Computed values

Task: estimate the DFT-PBE result for a manganese atom occupying a tin lattice site in SnGe₅ (P3m1) (1-in-4 replacement).
Answer: total spin moment per cell 3.44 μB and largest local magnetic moment (spin contribution) 3.288 μB

Q: What does DFT-PBEsol give for a mercury atom occupying an indium lattice site in Sc₃InO₆ (R3) (1-in-4 replacement)?
A: The total spin moment per cell is 1 μB and the largest local magnetic moment (spin contribution) is 0.144 μB.

Q: What does PBE+D3(BJ) give for a neutral As vacancy (site 3 of 3) in Al7P4As3 (R3m) (42-atom cell) (remark: doubtful)?
A: The total spin moment per cell is 0.108 μB and the largest local magnetic moment (spin contribution) is 0.021 μB.

Task: estimate the DFT (LDA) result for a boron atom occupying a silicon lattice site (site 2 of 2) in α-trisilicon tetranitride (P31c) (1-in-12 replacement) (remark: doubtful).
Answer: total spin moment per cell 0.335 μB and largest local magnetic moment (spin contribution) 0.045 μB

Q: What does DFT-PBE give for a neutral silicon vacancy defect in low cristobalite (silicon dioxide) (24-atom supercell)?
A: The total spin moment per cell is 3.999 μB.

Q: What does DFT-PBE give for neutral antisite cadmium on the sodium sublattice in CdLi₄Na₂Cl₈ (I4/mmm) (30-atom supercell) (remark: doubtful: the moment doesn't fit the electron count, so bands are partly filled on this k-mesh)?
A: The total spin moment per cell is 0.778 μB and the largest local magnetic moment (spin contribution) is 0.265 μB.

Q: What does rVV10 give for Hf₄S₅ClSe₂ (P3m1) (far configuration) (remark: doubtful: the moment doesn't fit the electron count, so bands are partly filled on this k-mesh)?
A: The total spin moment per cell is 0.520 μB and the largest local magnetic moment (spin contribution) is 0.049 μB.

Q: What does r²SCAN+rVV10 give for a neutral antimony vacancy defect in PbSb₂O₃S₃ (Cm) (27-atom supercell)?
A: The total spin moment per cell is 1 μB and the largest local magnetic moment (spin contribution) is 0.223 μB.

Q: What does LDA+U give for a vanadium atom occupying a tin lattice site in SnTiS₃Se (P3m1) (1-in-4 replacement) (remark: doubtful: the moment doesn't fit the electron count, so bands are partly filled on this k-mesh)?
A: The total spin moment per cell is 1.554 μB and the largest local magnetic moment (spin contribution) is 1.662 μB.

Q: What does DFT (LDA) give for a neutral In vacancy in InGaSeTe (R3m) (under +1% of biaxial strain in the (0001) plane (on the ordered crystal's own axes), 28-atom cell) (remark: doubtful)?
A: The total spin moment per cell is 0.003 μB and the largest local magnetic moment (spin contribution) is 0.001 μB.

Q: What does MS2 give for a bismuth atom occupying a selenium lattice site in HfSSe (P3m1) (x_Bi = 11.1%) (remark: doubtful)?
A: The total spin moment per cell is 0.088 μB and the largest local magnetic moment (spin contribution) is 0.016 μB.

Task: estimate the PBE+D3(BJ) result for P substituting for Se (site 3 of 4) in InGaSe2 (P3m1) (6.25% P) (remark: doubtful: the moment doesn't fit the electron count, so bands are partly filled on this k-mesh).
Answer: total spin moment per cell 0.556 μB and largest local magnetic moment (spin contribution) 0.053 μB

Task: estimate the DFT (LDA) result for Si substituting for P (site 1 of 3) in a sheet of GeP (1 in 18).
Answer: total spin moment per cell 1 μB and largest local magnetic moment (spin contribution) 0.177 μB

Q: What does DFT-PBEsol give for the neutral fluorine interstitial in TiHf₃O₈ (I4̄2m) (24-atom supercell)?
A: The total spin moment per cell is 1 μB and the largest local magnetic moment (spin contribution) is 0.415 μB.

Task: estimate the DFT-PBE result for a neutral Na vacancy (site 1 of 3) in Na5ReO6 (C2/m) (36-atom cell).
Answer: total spin moment per cell 0.999 μB and largest local magnetic moment (spin contribution) 0.126 μB

Task: estimate the revPBE result for a neutral gallium vacancy defect in AlGaMgO₄ (Imma) (28-atom supercell).
Answer: total spin moment per cell 3 μB and largest local magnetic moment (spin contribution) 0.267 μB

Task: estimate the DFT (LDA) result for neutral antisite selenium on the tungsten sublattice in MoWSe₄ (P6̄m2) (24-atom supercell).
Answer: total spin moment per cell 0.001 μB and largest local magnetic moment (spin contribution) 0.000 μB

Q: What does DFT (LDA) give for an arsenic atom occupying a selenium lattice site in Cd₂SeTe (P4̄m2) (1-in-8 replacement) (remark: doubtful)?
A: The total spin moment per cell is 0.201 μB and the largest local magnetic moment (spin contribution) is 0.052 μB.

Task: estimate the SCAN result for a neutral copper vacancy defect (site 1 of 2) in francisite (BiCu₃Se₂O₈Cl) (30-atom supercell).
Answer: total spin moment per cell 3 μB and largest local magnetic moment (spin contribution) 0.674 μB

Task: estimate the RPBE+U result for In substituting for Pb in tetragonal PbTiO3 (P4mm) (25% In).
Answer: total spin moment per cell 1 μB and largest local magnetic moment (spin contribution) 0.407 μB

Q: What does DFT (LDA) give for Tl substituting for Hg in Cd2HgTe3 (P3m1) (1 in 4) (remark: doubtful: the moment doesn't fit the electron count, so bands are partly filled on this k-mesh)?
A: The total spin moment per cell is 0.554 μB and the largest local magnetic moment (spin contribution) is 0.104 μB.

Task: estimate the r²SCAN+rVV10 result for Ge substituting for P (site 1 of 3) in In2Ga2P3As (R3m) (8.33% Ge) (remark: doubtful).
Answer: total spin moment per cell 0.358 μB and largest local magnetic moment (spin contribution) 0.029 μB

Q: What does DFT-PBE give for a chlorine atom occupying an oxygen lattice site (next to 1 Al, 1 Ga and 2 Sc) in AlGaSc₂O₆ (Cm) (1-in-24 replacement)?
A: The total spin moment per cell is 1 μB and the largest local magnetic moment (spin contribution) is 0.307 μB.

Task: estimate the DFT-PBEsol result for a neutral aluminum vacancy defect (site 8 of 8) in Al₈P₃As₅ (R3m) (48-atom supercell) (remark: doubtful: the moment doesn't fit the electron count, so bands are partly filled on this k-mesh).
Answer: total spin moment per cell 1.206 μB and largest local magnetic moment (spin contribution) 0.122 μB

Task: estimate the BLYP result for Co substituting for B in BAl3N4 (P-43m) (1 in 4) (remark: doubtful).
Answer: total spin moment per cell 4 μB

Q: What does DFT-PBEsol give for a nitrogen atom occupying an oxygen lattice site (6-fold site) in double perovskite strontium nickel tungstate (I4/m) (x_N = 8.33%)?
A: The total spin moment per cell is 3 μB and the largest local magnetic moment (spin contribution) is 1.293 μB.

Q: What does WC give for a gold atom occupying a magnesium lattice site in ZnMgO₂ (P4̄m2) (x_Au = 12.5%)?
A: The total spin moment per cell is 0.998 μB and the largest local magnetic moment (spin contribution) is 0.325 μB.

Q: What does rev-vdW-DF2 give for a vanadium atom occupying a tungsten lattice site in MoWTe₄ (P3̄m1) (1-in-6 replacement) (remark: doubtful: the moment doesn't fit the electron count, so bands are partly filled on this k-mesh)?
A: The total spin moment per cell is 0.625 μB and the largest local magnetic moment (spin contribution) is 0.328 μB.

Q: What does DFT-r2SCAN give for In substituting for Ge in GeSiC2 (P-4m2) (1 in 8) (remark: doubtful)?
A: The total spin moment per cell is 0.357 μB and the largest local magnetic moment (spin contribution) is 0.030 μB.

Task: estimate the PBE+D3(BJ) result for a neutral indium vacancy defect (site 1 of 3) in AlIn₃PAs₃ (P3m1) (32-atom supercell) (remark: doubtful).
Answer: total spin moment per cell 0.921 μB

Task: estimate the HSEsol result for Sb substituting for Se (site 2 of 3) in In3GaSe3S (P3m1) (under -1.5% of biaxial strain in the (0001) plane (on the ordered crystal's own axes), 16.7% Sb) (remark: doubtful).
Answer: total spin moment per cell 0.000 μB and largest local magnetic moment (spin contribution) 0.000 μB

Task: estimate the WC result for S substituting for N (site 5 of 6) in GaAl2N3 (P3m1) (1 in 24) (remark: doubtful).
Answer: total spin moment per cell 0.000 μB and largest local magnetic moment (spin contribution) 0.000 μB